Within HSE06, a threefold-coordinated Ga atom with one dangling bond and three N neighbours, near the interface between SiO2 and GaN(1-100) (GaN side of interface 1, d = 0.6 Å) (remark: one site in one model; one charge is only metastable; this method failed its lab check on Si and SiC) is found to have a Fermi level position above the GaN VBM where the stable charge state changes between 0 and -1 of 3.74 eV.

an N vacancy near the interface of pseudomorphic Al0.25Ga0.75N on GaN(0001) (1.6 Å into the GaN from interface 1, the Ga face, (0001), of GaN against Al0.25Ga0.75N) was studied in HISS (remark: one site in one model; the same calculation in HSE06 missed its lab check), where its Fermi level position above the GaN VBM where the stable charge state changes between +3 and +1 equals 0.89 eV, its Fermi level position above the GaN VBM where the stable charge state changes between +1 and 0 equals 3.60 eV and its Fermi level position above the GaN VBM where the stable charge state changes between 0 and -1 equals 3.66 eV.

a Ga vacancy near the interface of Al2O3 on GaN(0001) (4.2 Å into the GaN from interface 2 (N-face (000-1) GaN against Al2O3), site bonded to 4 N) was studied in HSE06 (remark: one site in one model; a metastable level; the defect moves or rebonds away from this site; includes a wider rearrangement of the stack; not converged with the cell's size; this method missed its lab check), where its Fermi level position above the GaN VBM where the stable charge state changes between +3 and +2 equals 1.28 eV, its E_c − E(+3/+2), GaN equals 1.93 eV, its ε(+3/+2) − E_VBM, a-Al2O3 equals 2.76 eV and its trap depth below the conduction band of amorphous Al2O3, +3/+2 transition equals 2.68 eV.

a Ga dangling bond (backed by three N) with Si in place of the Ga near the interface of Si3N4 on the polar faces of GaN (d = 0.6 Å into GaN, interface 1: Ga-polar GaN(0001)/Si3N4) was studied in TASK (remark: one site in one model; the same calculation in HSE06 missed its lab check), where its Fermi level position above the GaN VBM where the stable charge state changes between +1 and 0 equals 1.99 eV.